Relaxed structures from a DFT study of C on Si's site at the C core of the basal 90° Shockley partial in SiC (P63mc)

They can include metastable forms and reference structures, such as a clean host or a free molecule. Learned potentials proposed many of the starting structures, and made any amorphous part.

The defect in the dipole's cell (C449Si447, charge +2), relaxed in r2SCAN:
896
Lattice="19.5304 -20.1947 -1.4829 17.7455 20.1947 1.5496 0 0 12.3107" pbc="T T T"
Si 6.944 -4.85 -0.051
C 7.04 -2.961 -0.131
Si 5.381 -2.212 -0.064
C 19.098 -17.969 -0.021
Si 20.886 -17.338 -0.014
C 15.687 -15.425 -0.008
C 20.978 -15.448 0.004
Si 17.458 -14.801 0
Si 22.764 -14.817 0.012
C 17.498 -12.908 0.019
C 22.812 -12.919 0.031
Si 15.735 -12.277 0.017
Si 21.037 -12.282 0.028
Si 26.387 -12.317 0.048
C 10.429 -10.413 0.02
C 15.737 -10.397 0.031
C 21.052 -10.39 0.043
Si 13.965 -9.783 0.03
Si 19.272 -9.759 0.041
C 8.65 -7.945 0
C 13.945 -7.903 0.045
Si 10.424 -7.36 0.033
C 31.815 -5.319 0.03
Si 28.181 -4.576 0.038
C 33.74 -2.812 0
C 28.171 -2.603 0.003
Si 31.968 -2.15 -0.018
C 26.399 -10.403 0.054
Si 24.619 -9.748 0.053
C 19.252 -7.863 0.057
C 24.617 -7.833 0.065
C 29.974 -7.83 0.053
Si 15.701 -7.263 0.054
Si 21.024 -7.23 0.064
Si 26.401 -7.178 0.067
C 10.417 -5.504 0.054
C 15.649 -5.377 0.075
C 20.97 -5.339 0.083
C 26.385 -5.258 0.081
Si 12.146 -4.825 0.069
Si 17.398 -4.73 0.082
Si 22.74 -4.693 0.092
C 12.086 -2.928 0.107
C 17.278 -2.835 0.103
C 22.621 -2.799 0.121
Si 10.329 -2.401 0.115
Si 15.487 -2.224 0.108
Si 20.795 -2.187 0.112
Si 26.226 -2.075 0.131
C 15.235 -0.337 0.127
C 20.572 -0.303 0.131
Si 18.768 0.324 0.117
Si 13.409 0.273 0.164
C 7.248 0.355 0.181
Si 24.046 0.371 0.191
C 9.799 -0.519 0.322
C 25.84 -0.22 0.299
C 8.255 -0.529 0.701
C 29.622 -0.195 1.305
Si 7.878 -2.355 1.393
C 2.916 -0.31 1.442
Si 4.697 0.337 1.444
Si 31.411 0.385 1.43
Si 18.237 -17.331 1.521
C 18.325 -15.441 1.538
Si 14.83 -14.778 1.533
Si 20.103 -14.808 1.546
Si 7.77 -7.344 1.531
C 7.784 -5.475 1.507
C 4.451 -2.852 1.456
C 31.002 -2.76 1.534
Si 2.712 -2.209 1.465
Si 34.67 -2.185 1.533
Si 29.21 -2.051 1.503
C 34.882 -0.291 1.497
Si 36.68 0.336 1.514
C 4.897 2.207 1.476
C 31.585 2.274 1.503
Si 6.716 2.775 1.476
Si 33.356 2.882 1.519
Si 28.164 3.021 1.526
C 6.809 4.664 1.5
C 28.176 4.87 1.541
Si 29.946 5.45 1.541
C 12.204 9.77 1.549
Si 10.429 10.434 1.544
C 15.803 12.31 1.532
C 21.105 12.293 1.536
Si 17.587 12.934 1.53
Si 22.875 12.892 1.535
Si 12.243 12.973 1.53
C 17.651 14.829 1.512
C 22.919 14.779 1.514
Si 14.101 15.485 1.508
Si 19.438 15.457 1.508
C 19.565 17.357 1.483
Si 17.813 17.998 1.481
C 23.645 -15.46 1.553
C 14.856 -12.894 1.552
C 20.15 -12.911 1.564
C 25.486 -12.947 1.581
Si 13.09 -12.274 1.551
Si 18.38 -12.282 1.561
Si 23.707 -12.29 1.575
C 13.088 -10.406 1.564
C 18.389 -10.394 1.576
C 23.725 -10.389 1.588
Si 11.314 -9.808 1.561
Si 16.614 -9.766 1.574
Si 21.941 -9.753 1.586
Si 27.291 -9.749 1.596
C 11.305 -7.943 1.569
C 16.591 -7.876 1.59
C 21.929 -7.851 1.601
C 27.297 -7.822 1.603
Si 13.059 -7.302 1.583
Si 18.355 -7.244 1.598
Si 23.708 -7.209 1.607
Si 29.081 -7.172 1.591
C 13.022 -5.423 1.605
C 18.298 -5.355 1.617
C 23.667 -5.311 1.625
C 29.095 -5.238 1.578
Si 9.542 -4.896 1.583
Si 14.759 -4.757 1.616
Si 20.058 -4.714 1.625
Si 30.926 -4.661 1.566
Si 25.448 -4.646 1.63
C 9.548 -3.036 1.632
C 14.651 -2.861 1.643
C 19.934 -2.82 1.648
Si 18.129 -2.202 1.643
C 10.493 2.069 1.637
C 15.931 2.2 1.633
C 21.246 2.231 1.639
C 26.428 2.391 1.637
Si 12.3 2.766 1.631
Si 17.7 2.838 1.628
Si 22.986 2.878 1.641
C 12.227 4.661 1.596
C 17.611 4.726 1.604
C 22.919 4.764 1.607
Si 8.618 5.272 1.558
Si 14.018 5.329 1.595
Si 19.378 5.367 1.602
Si 24.662 5.433 1.594
C 8.633 7.202 1.553
C 13.987 7.234 1.575
C 19.338 7.261 1.58
C 24.642 7.305 1.575
C 29.953 7.321 1.559
Si 12.2 7.857 1.565
Si 17.558 7.881 1.575
Si 22.868 7.897 1.577
Si 28.179 7.921 1.561
C 17.551 9.773 1.556
C 22.857 9.773 1.561
Si 15.777 10.408 1.55
Si 21.09 10.401 1.556
Si 26.398 10.381 1.562
C 25.352 -2.746 1.667
Si 12.871 -2.269 1.658
Si 23.488 -2.156 1.665
C 12.531 -0.389 1.72
C 17.91 -0.316 1.654
C 23.217 -0.278 1.716
Si 16.098 0.308 1.66
Si 21.418 0.34 1.674
Si 10.666 0.181 1.829
Si 26.622 0.545 1.881
Si 28.832 0.548 2.808
C 5.541 -0.345 2.948
Si 7.294 0.29 2.891
Si 6.933 -4.841 3.028
C 7.005 -2.948 2.96
Si 5.313 -2.254 3
C 32.239 -0.264 2.983
Si 2.051 0.329 2.992
Si 34.035 0.349 3.032
C 7.647 2.121 2.987
C 2.224 2.218 3.009
C 29.006 2.395 3.044
Si 4.02 2.851 3.017
Si 30.764 2.943 3.049
Si 5.915 5.34 3.047
C 14.979 14.841 3.05
C 20.296 14.818 3.05
Si 22.074 15.431 3.043
Si 16.78 15.466 3.047
C 16.901 17.366 3.024
C 19.097 -17.969 3.06
Si 20.885 -17.339 3.068
C 15.687 -15.425 3.07
C 20.978 -15.448 3.084
Si 17.458 -14.801 3.079
Si 22.764 -14.815 3.094
C 17.498 -12.908 3.096
C 22.812 -12.916 3.111
Si 15.735 -12.277 3.094
Si 21.037 -12.282 3.107
Si 26.387 -12.312 3.129
C 10.428 -10.413 3.096
C 15.737 -10.397 3.109
C 21.052 -10.389 3.121
C 26.398 -10.399 3.133
Si 13.964 -9.782 3.106
Si 19.272 -9.759 3.119
Si 24.618 -9.746 3.131
C 8.649 -7.943 3.074
C 13.944 -7.901 3.119
C 19.252 -7.863 3.134
C 24.617 -7.832 3.143
C 29.974 -7.829 3.13
Si 10.421 -7.352 3.102
Si 15.701 -7.262 3.13
Si 21.025 -7.23 3.142
Si 26.4 -7.178 3.145
C 10.411 -5.493 3.118
C 15.648 -5.376 3.15
C 31.816 -5.319 3.108
Si 12.144 -4.822 3.146
Si 28.181 -4.576 3.115
C 33.741 -2.812 3.078
C 28.171 -2.603 3.081
Si 31.969 -2.151 3.06
C 34.203 2.239 3.057
Si 9.54 2.693 3.136
C 9.517 4.614 3.115
C 14.93 4.707 3.139
C 20.273 4.74 3.146
C 25.543 4.834 3.134
C 30.81 4.816 3.075
Si 11.317 5.294 3.127
Si 16.709 5.354 3.138
Si 22.029 5.384 3.142
Si 27.298 5.467 3.09
C 11.306 7.212 3.108
C 16.669 7.252 3.117
C 21.995 7.272 3.119
C 27.293 7.329 3.098
Si 9.529 7.862 3.093
Si 14.884 7.873 3.11
Si 20.219 7.886 3.116
Si 25.519 7.914 3.11
C 9.535 9.782 3.083
C 14.882 9.771 3.092
C 20.208 9.773 3.097
C 25.511 9.779 3.102
Si 13.105 10.414 3.085
Si 18.439 10.406 3.092
Si 23.739 10.39 3.097
C 13.128 12.326 3.071
C 18.461 12.304 3.072
C 23.743 12.27 3.078
Si 14.921 12.944 3.067
Si 20.236 12.923 3.071
C 20.971 -5.339 3.16
C 26.386 -5.258 3.158
Si 17.398 -4.729 3.158
Si 22.74 -4.692 3.17
C 12.081 -2.933 3.186
C 17.278 -2.835 3.179
C 22.622 -2.799 3.198
Si 10.323 -2.402 3.209
Si 15.486 -2.222 3.182
Si 20.796 -2.186 3.189
Si 26.226 -2.075 3.209
C 15.237 -0.336 3.202
C 20.573 -0.303 3.207
Si 13.41 0.275 3.237
Si 18.769 0.324 3.191
C 13.236 2.165 3.176
C 18.602 2.216 3.171
C 23.864 2.262 3.187
Si 15.019 2.818 3.167
Si 20.356 2.853 3.172
Si 25.568 2.971 3.173
Si 24.046 0.37 3.269
C 25.84 -0.22 3.376
C 9.858 -0.564 3.48
C 8.3 -0.568 4.108
C 29.622 -0.196 4.383
C 4.434 -2.871 4.544
Si 7.887 -2.398 4.495
Si 2.705 -2.213 4.549
C 2.909 -0.313 4.527
Si 4.703 0.313 4.514
Si 31.412 0.385 4.508
C 4.917 2.196 4.542
C 18.002 19.893 4.54
Si 18.237 -17.331 4.6
C 23.651 -15.465 4.629
C 18.325 -15.441 4.616
Si 14.829 -14.777 4.611
Si 20.103 -14.808 4.625
C 14.855 -12.894 4.629
C 20.15 -12.912 4.642
Si 13.09 -12.273 4.628
Si 18.38 -12.282 4.639
C 13.087 -10.405 4.641
Si 11.314 -9.807 4.636
C 11.303 -7.941 4.64
Si 7.767 -7.347 4.606
C 7.78 -5.482 4.582
Si 30.926 -4.661 4.644
C 31.002 -2.76 4.612
Si 34.671 -2.185 4.613
Si 29.21 -2.052 4.581
C 34.881 -0.292 4.578
Si 36.678 0.335 4.598
C 31.585 2.274 4.581
Si 6.745 2.799 4.551
Si 33.356 2.881 4.598
Si 28.164 3.021 4.604
C 6.81 4.686 4.584
C 28.176 4.87 4.619
Si 8.622 5.292 4.639
Si 29.946 5.45 4.618
C 8.634 7.216 4.633
C 29.952 7.321 4.636
Si 12.204 7.864 4.644
Si 28.178 7.921 4.638
C 12.206 9.775 4.627
C 17.551 9.773 4.633
C 22.857 9.773 4.638
Si 10.429 10.437 4.621
Si 15.776 10.408 4.628
Si 21.089 10.4 4.633
Si 26.398 10.383 4.638
C 15.802 12.31 4.609
C 21.102 12.291 4.613
Si 17.585 12.933 4.608
Si 22.872 12.892 4.612
Si 12.243 12.973 4.607
C 17.648 14.828 4.589
C 22.911 14.777 4.59
Si 14.101 15.485 4.586
Si 19.436 15.454 4.586
C 19.561 17.355 4.56
Si 17.809 17.996 4.56
C 25.486 -12.943 4.663
Si 23.708 -12.289 4.655
C 18.389 -10.394 4.654
C 23.725 -10.388 4.666
Si 16.614 -9.767 4.651
Si 21.941 -9.752 4.664
Si 27.291 -9.748 4.676
C 16.591 -7.876 4.666
C 21.929 -7.85 4.678
C 27.297 -7.822 4.681
Si 13.059 -7.304 4.658
Si 18.356 -7.244 4.675
Si 23.708 -7.209 4.685
Si 29.081 -7.172 4.669
C 13.024 -5.426 4.678
C 18.298 -5.356 4.693
C 23.667 -5.311 4.703
C 29.095 -5.238 4.656
Si 9.546 -4.918 4.661
Si 14.76 -4.757 4.691
Si 20.058 -4.714 4.702
Si 25.448 -4.646 4.708
C 9.557 -3.079 4.716
C 14.655 -2.861 4.718
C 19.936 -2.821 4.724
C 25.352 -2.746 4.745
Si 12.877 -2.268 4.731
Si 18.132 -2.202 4.718
Si 23.488 -2.156 4.743
C 17.916 -0.316 4.729
Si 16.107 0.309 4.732
C 10.503 2.083 4.709
C 15.935 2.201 4.709
C 21.246 2.231 4.716
C 26.428 2.391 4.715
Si 12.308 2.774 4.706
Si 17.702 2.839 4.705
Si 22.985 2.878 4.719
C 12.233 4.67 4.672
C 17.612 4.727 4.681
C 22.918 4.764 4.685
Si 14.022 5.334 4.673
Si 19.379 5.367 4.68
Si 24.662 5.433 4.672
C 13.99 7.238 4.652
C 19.338 7.261 4.658
C 24.641 7.305 4.652
Si 17.558 7.881 4.653
Si 22.868 7.897 4.654
C 12.566 -0.382 4.807
C 23.216 -0.278 4.793
Si 21.417 0.339 4.751
Si 10.713 0.193 4.916
Si 26.622 0.545 4.958
Si 7.462 0.231 5.816
Si 28.831 0.548 5.886
C 7.012 -2.978 6.049
C 5.615 -0.353 5.993
C 19.101 -17.969 6.138
Si 20.891 -17.34 6.145
C 15.686 -15.425 6.147
Si 6.934 -4.857 6.11
Si 5.332 -2.254 6.067
Si 31.969 -2.151 6.139
C 32.24 -0.264 6.062
Si 2.061 0.327 6.076
Si 34.036 0.349 6.112
C 7.677 2.113 6.054
C 2.233 2.217 6.087
C 34.203 2.239 6.136
C 29.006 2.395 6.122
Si 4.036 2.841 6.088
Si 30.764 2.943 6.126
Si 5.919 5.345 6.128
C 13.128 12.327 6.149
Si 14.921 12.944 6.146
Si 20.234 12.92 6.149
C 14.98 14.841 6.128
C 20.291 14.812 6.129
Si 22.067 15.422 6.125
Si 16.78 15.466 6.126
C 16.902 17.365 6.105
C 20.981 -15.449 6.162
Si 17.457 -14.8 6.156
Si 22.769 -14.82 6.17
C 17.498 -12.908 6.174
C 22.814 -12.92 6.189
Si 15.735 -12.277 6.171
Si 21.038 -12.283 6.185
Si 26.388 -12.316 6.21
C 10.428 -10.413 6.173
C 15.737 -10.398 6.186
C 21.052 -10.39 6.199
C 26.398 -10.402 6.212
Si 13.965 -9.784 6.182
Si 19.272 -9.759 6.197
Si 24.619 -9.747 6.209
C 8.649 -7.946 6.151
C 13.945 -7.904 6.194
C 19.252 -7.863 6.212
C 24.617 -7.832 6.221
C 29.974 -7.829 6.209
Si 10.424 -7.363 6.179
Si 15.702 -7.264 6.206
Si 21.025 -7.23 6.22
Si 26.4 -7.178 6.223
C 10.418 -5.51 6.195
C 15.651 -5.378 6.225
C 20.97 -5.339 6.238
C 26.385 -5.258 6.236
C 31.816 -5.319 6.186
Si 12.149 -4.831 6.22
Si 17.4 -4.73 6.234
Si 22.74 -4.693 6.248
Si 28.181 -4.576 6.193
C 33.741 -2.811 6.157
C 28.171 -2.603 6.158
C 18.602 2.216 6.249
Si 9.546 2.702 6.204
Si 15.025 2.822 6.244
Si 20.356 2.853 6.25
C 9.525 4.625 6.191
C 14.934 4.71 6.217
C 20.273 4.74 6.224
C 25.543 4.834 6.212
C 30.81 4.817 6.152
Si 11.322 5.301 6.203
Si 16.711 5.356 6.216
Si 22.029 5.384 6.22
Si 27.298 5.467 6.168
C 11.309 7.218 6.185
C 16.67 7.253 6.195
C 21.995 7.272 6.197
C 27.293 7.329 6.175
Si 9.53 7.867 6.172
Si 14.885 7.875 6.189
Si 20.219 7.886 6.194
Si 25.519 7.914 6.187
C 9.536 9.785 6.162
C 14.882 9.772 6.17
C 20.208 9.772 6.175
C 25.511 9.779 6.178
Si 13.105 10.416 6.164
Si 18.438 10.405 6.17
Si 23.738 10.389 6.174
C 18.459 12.302 6.15
C 23.74 12.268 6.155
C 12.094 -2.941 6.26
C 17.284 -2.836 6.255
C 22.621 -2.799 6.276
Si 10.337 -2.425 6.28
Si 15.496 -2.222 6.255
Si 20.795 -2.187 6.267
Si 26.225 -2.075 6.287
C 15.261 -0.336 6.278
C 20.572 -0.303 6.285
Si 13.45 0.279 6.308
Si 18.768 0.323 6.27
Si 24.045 0.37 6.347
C 13.246 2.169 6.253
C 23.864 2.261 6.264
Si 25.568 2.971 6.251
C 25.84 -0.22 6.454
C 9.872 -0.589 6.578
C 8.345 -0.58 7.181
C 29.621 -0.195 7.461
C 4.455 -2.863 7.625
Si 7.906 -2.406 7.562
Si 2.721 -2.21 7.628
C 2.948 -0.313 7.603
Si 4.763 0.304 7.568
Si 31.41 0.385 7.586
C 4.936 2.189 7.614
Si 6.764 2.787 7.606
C 19.561 17.354 7.646
Si 17.811 17.997 7.643
C 18.007 19.893 7.623
Si 18.237 -17.33 7.676
C 23.654 -15.473 7.706
C 18.325 -15.44 7.693
Si 14.829 -14.777 7.688
Si 20.103 -14.807 7.7
C 25.49 -12.961 7.745
C 14.856 -12.894 7.707
C 20.149 -12.911 7.719
Si 13.09 -12.274 7.706
Si 18.38 -12.282 7.716
Si 23.712 -12.296 7.733
C 13.089 -10.406 7.719
C 18.389 -10.394 7.731
C 23.727 -10.393 7.744
Si 11.315 -9.811 7.714
Si 16.614 -9.767 7.729
Si 21.943 -9.754 7.741
C 11.305 -7.947 7.72
C 16.59 -7.876 7.744
Si 7.768 -7.354 7.686
Si 13.062 -7.311 7.734
Si 29.081 -7.172 7.747
C 7.784 -5.492 7.664
C 29.095 -5.238 7.734
Si 9.551 -4.937 7.735
Si 30.926 -4.661 7.722
C 31.002 -2.76 7.69
Si 34.673 -2.185 7.692
Si 29.209 -2.052 7.658
C 34.887 -0.291 7.659
Si 36.687 0.335 7.68
C 31.584 2.274 7.658
Si 33.355 2.882 7.675
Si 28.164 3.021 7.681
C 6.819 4.677 7.661
C 12.237 4.673 7.749
C 28.176 4.87 7.696
Si 8.627 5.292 7.714
Si 24.662 5.433 7.749
Si 29.946 5.45 7.696
C 8.635 7.215 7.71
C 13.991 7.239 7.73
C 19.338 7.261 7.736
C 24.642 7.305 7.73
C 29.953 7.321 7.714
Si 12.205 7.865 7.722
Si 17.558 7.882 7.731
Si 22.868 7.897 7.732
Si 28.179 7.921 7.715
C 12.206 9.775 7.706
C 17.551 9.773 7.712
C 22.857 9.772 7.716
Si 10.429 10.437 7.701
Si 15.777 10.408 7.706
Si 21.089 10.399 7.711
Si 26.397 10.381 7.715
C 15.802 12.31 7.688
C 21.101 12.289 7.691
Si 17.585 12.933 7.686
Si 22.871 12.888 7.691
Si 12.243 12.973 7.686
C 17.649 14.827 7.669
C 22.91 14.77 7.67
Si 14.102 15.485 7.664
Si 19.436 15.453 7.666
Si 27.291 -9.749 7.753
C 21.93 -7.852 7.756
C 27.297 -7.823 7.759
Si 18.355 -7.244 7.753
Si 23.709 -7.209 7.763
C 13.032 -5.436 7.752
C 18.298 -5.356 7.772
C 23.667 -5.311 7.781
Si 14.766 -4.761 7.766
Si 20.058 -4.714 7.781
Si 25.447 -4.646 7.786
C 9.573 -3.103 7.789
C 14.67 -2.865 7.791
C 19.936 -2.821 7.803
C 25.352 -2.746 7.823
Si 12.899 -2.275 7.796
Si 18.131 -2.203 7.798
Si 23.488 -2.156 7.82
C 17.917 -0.317 7.811
Si 16.11 0.308 7.814
Si 21.417 0.339 7.829
C 10.517 2.084 7.779
C 15.935 2.2 7.789
C 21.246 2.231 7.794
C 26.428 2.391 7.792
Si 12.316 2.781 7.78
Si 17.702 2.839 7.784
Si 22.985 2.878 7.796
C 17.612 4.727 7.76
C 22.918 4.764 7.763
Si 14.024 5.336 7.75
Si 19.379 5.367 7.758
C 12.608 -0.384 7.863
C 23.216 -0.278 7.871
Si 10.792 0.2 7.958
Si 26.621 0.545 8.036
Si 7.486 0.272 8.851
Si 28.831 0.548 8.963
C 7.039 -2.961 9.129
Si 5.356 -2.239 9.149
C 5.67 -0.343 9.09
C 32.239 -0.263 9.139
C 7.691 2.116 9.143
C 19.1 -17.968 9.212
Si 20.89 -17.338 9.217
C 15.686 -15.425 9.225
C 20.979 -15.448 9.236
Si 17.457 -14.8 9.233
Si 22.767 -14.821 9.244
Si 15.734 -12.277 9.249
C 8.651 -7.949 9.231
Si 6.95 -4.854 9.191
C 33.74 -2.812 9.234
C 28.171 -2.603 9.236
Si 31.969 -2.15 9.216
Si 2.098 0.327 9.156
Si 34.034 0.35 9.188
C 2.24 2.215 9.162
C 34.203 2.24 9.213
C 29.006 2.395 9.199
Si 4.042 2.833 9.157
Si 30.764 2.943 9.204
C 30.81 4.817 9.23
Si 5.928 5.316 9.211
Si 27.298 5.467 9.246
C 9.536 9.781 9.241
C 14.882 9.771 9.249
Si 13.105 10.415 9.243
Si 18.439 10.406 9.248
C 13.128 12.326 9.228
C 18.461 12.304 9.228
C 23.74 12.267 9.235
Si 14.921 12.944 9.224
Si 20.236 12.922 9.227
C 14.98 14.841 9.207
C 20.297 14.816 9.208
Si 22.076 15.428 9.204
Si 16.782 15.467 9.205
C 16.904 17.366 9.186
C 17.498 -12.908 9.251
C 22.812 -12.921 9.265
Si 21.037 -12.283 9.261
Si 26.389 -12.319 9.285
C 10.429 -10.413 9.252
C 15.737 -10.397 9.264
C 21.052 -10.391 9.276
C 26.4 -10.404 9.289
Si 13.964 -9.783 9.262
Si 19.272 -9.76 9.274
Si 24.62 -9.749 9.286
C 13.944 -7.903 9.276
C 19.252 -7.864 9.29
C 24.617 -7.833 9.299
C 29.974 -7.83 9.287
Si 10.427 -7.368 9.259
Si 15.701 -7.264 9.286
Si 21.025 -7.231 9.297
Si 26.401 -7.178 9.301
C 10.426 -5.513 9.275
C 15.649 -5.378 9.306
C 20.97 -5.339 9.316
C 26.385 -5.258 9.314
C 31.815 -5.319 9.264
Si 12.167 -4.852 9.296
Si 17.399 -4.73 9.314
Si 22.74 -4.693 9.326
Si 28.181 -4.576 9.271
C 12.142 -2.97 9.329
C 17.282 -2.837 9.335
Si 10.4 -2.504 9.341
Si 15.493 -2.225 9.338
Si 20.795 -2.187 9.345
C 13.241 2.165 9.332
C 18.602 2.215 9.328
C 23.864 2.262 9.342
Si 9.553 2.703 9.274
Si 15.023 2.82 9.324
Si 20.356 2.853 9.328
Si 25.568 2.971 9.329
C 9.528 4.62 9.266
C 14.932 4.708 9.296
C 20.273 4.74 9.302
C 25.543 4.834 9.289
Si 11.321 5.298 9.279
Si 16.71 5.355 9.294
Si 22.029 5.384 9.297
C 11.309 7.215 9.262
C 16.669 7.252 9.273
C 21.995 7.272 9.275
C 27.294 7.329 9.253
Si 9.529 7.861 9.252
Si 14.884 7.873 9.268
Si 20.219 7.886 9.272
Si 25.519 7.914 9.265
C 20.208 9.772 9.254
C 25.511 9.778 9.256
Si 23.737 10.388 9.252
C 22.621 -2.799 9.354
Si 26.225 -2.075 9.364
C 15.253 -0.339 9.363
C 20.572 -0.303 9.364
Si 13.439 0.278 9.389
Si 18.769 0.323 9.35
Si 24.045 0.37 9.424
C 9.986 -0.65 9.508
C 25.84 -0.22 9.532
C 8.604 -0.718 9.877
C 29.621 -0.195 10.538
Si 7.959 -2.403 10.641
C 7.793 -5.49 10.742
C 4.473 -2.832 10.71
Si 2.732 -2.203 10.709
Si 29.209 -2.051 10.736
C 2.993 -0.309 10.701
C 34.885 -0.291 10.731
Si 4.832 0.323 10.678
Si 36.684 0.336 10.749
Si 31.41 0.385 10.663
C 4.925 2.19 10.693
C 31.584 2.274 10.736
Si 6.751 2.705 10.71
C 17.653 14.829 10.746
Si 14.101 15.485 10.742
Si 19.442 15.458 10.744
C 19.573 17.359 10.725
Si 17.82 17.998 10.721
C 18.03 19.894 10.704
Si 18.237 -17.33 10.752
C 23.649 -15.467 10.78
C 18.325 -15.44 10.77
Si 14.83 -14.777 10.766
Si 20.103 -14.808 10.777
C 25.486 -12.955 10.815
C 14.856 -12.894 10.785
C 20.149 -12.912 10.796
Si 13.09 -12.274 10.784
Si 18.38 -12.282 10.794
Si 23.709 -12.294 10.808
C 13.088 -10.406 10.798
C 18.389 -10.394 10.809
C 23.726 -10.392 10.821
Si 11.314 -9.809 10.795
Si 16.614 -9.767 10.807
Si 21.942 -9.754 10.819
Si 27.291 -9.75 10.83
C 11.304 -7.944 10.803
C 16.59 -7.876 10.823
C 21.93 -7.851 10.834
C 27.297 -7.823 10.836
Si 7.771 -7.354 10.764
Si 13.06 -7.308 10.819
Si 18.355 -7.244 10.831
Si 23.709 -7.21 10.84
Si 29.081 -7.172 10.824
C 13.027 -5.432 10.842
C 29.095 -5.238 10.812
Si 9.562 -4.939 10.82
Si 14.763 -4.761 10.849
Si 30.926 -4.661 10.799
C 31.001 -2.76 10.767
Si 34.672 -2.185 10.767
C 10.49 2.058 10.846
Si 33.355 2.882 10.752
Si 28.164 3.021 10.759
C 6.826 4.625 10.757
C 12.227 4.66 10.827
C 17.611 4.726 10.838
C 22.919 4.764 10.841
C 28.176 4.87 10.774
Si 8.621 5.266 10.795
Si 14.019 5.329 10.83
Si 19.379 5.367 10.836
Si 24.662 5.433 10.827
Si 29.946 5.45 10.774
C 8.633 7.199 10.789
C 13.987 7.234 10.809
C 19.338 7.261 10.814
C 24.642 7.305 10.808
C 29.953 7.321 10.792
Si 12.201 7.858 10.801
Si 17.558 7.881 10.809
Si 22.868 7.897 10.81
Si 28.179 7.92 10.794
C 12.205 9.771 10.785
C 17.551 9.773 10.79
C 22.857 9.772 10.794
Si 10.429 10.435 10.778
Si 15.777 10.408 10.784
Si 21.09 10.401 10.789
Si 26.398 10.379 10.794
C 15.803 12.311 10.766
C 21.105 12.293 10.77
Si 17.587 12.934 10.764
Si 22.875 12.893 10.77
Si 12.243 12.973 10.764
C 22.919 14.783 10.751
C 18.297 -5.356 10.85
C 23.667 -5.311 10.859
Si 20.057 -4.714 10.859
Si 25.447 -4.646 10.863
C 9.605 -3.106 10.865
C 14.662 -2.864 10.877
C 19.935 -2.821 10.881
C 25.352 -2.746 10.9
Si 12.888 -2.28 10.887
Si 18.13 -2.203 10.877
Si 23.488 -2.156 10.898
C 12.556 -0.392 10.944
C 17.914 -0.317 10.89
C 23.216 -0.278 10.949
Si 16.104 0.308 10.896
Si 21.417 0.339 10.908
C 15.933 2.199 10.868
C 21.246 2.231 10.872
C 26.428 2.391 10.87
Si 12.304 2.766 10.858
Si 17.701 2.838 10.863
Si 22.986 2.878 10.874
Si 10.708 0.186 11.067
Si 26.622 0.545 11.114
Si 28.831 0.548 12.041
C 32.239 -0.264 12.216
Si 2.069 0.331 12.217
C 2.231 2.219 12.237
Si 4.029 2.843 12.237
C 5.771 -0.243 12.28
Si 34.035 0.349 12.263
C 7.586 1.878 12.262
C 34.203 2.239 12.289
C 29.006 2.395 12.277
Si 30.764 2.943 12.282
C 9.498 4.566 12.347
C 30.81 4.817 12.308
Si 5.921 5.328 12.276
Si 27.299 5.467 12.323
C 11.3 7.199 12.34
C 27.294 7.329 12.331
Si 9.527 7.857 12.327
Si 14.883 7.872 12.345
Si 20.219 7.886 12.35
Si 25.519 7.914 12.343
C 9.535 9.778 12.317
C 14.882 9.77 12.326
C 20.209 9.773 12.331
C 25.512 9.778 12.335
Si 13.105 10.414 12.32
Si 18.44 10.407 12.325
Si 23.739 10.389 12.33
C 13.128 12.325 12.305
C 18.464 12.306 12.306
C 23.743 12.268 12.312
Si 14.921 12.944 12.301
Si 20.24 12.926 12.305
C 14.98 14.841 12.283
C 20.304 14.823 12.286
Si 22.084 15.441 12.286
Si 16.781 15.467 12.281
C 16.903 17.365 12.259
C 13.231 2.162 12.41
C 18.602 2.215 12.405
C 23.864 2.262 12.42
Si 9.518 2.614 12.377
Si 15.017 2.816 12.401
Si 20.356 2.853 12.406
Si 25.568 2.971 12.406
C 14.929 4.705 12.373
C 20.273 4.74 12.379
C 25.543 4.834 12.367
Si 11.307 5.272 12.359
Si 16.708 5.353 12.372
Si 22.029 5.384 12.375
C 16.668 7.251 12.35
C 21.995 7.272 12.353
C 18.013 19.895 13.769
